DFT results

Within r2SCAN+rVV10, C18H15ClN4O2 in P-1 is found to have a cell volume per atom of 9.6 Å^3/atom.